Simulation summary

With DFT (PBEsol), we obtain for N diffusion along the coincidence interface of Ir(111) with N-terminated wurtzite AlN(000-1) (commensurate 4:3 interface supercell, rotated 30°, AlN strained 1%/1%) (remark: the same calculation in r2SCAN missed its lab check; an idealized interface) a relative energy of substitutional N, referenced to the most stable N state there of 1.53 eV and an energy of N in the interstitial position above its ground-state configuration there of 0.00 eV.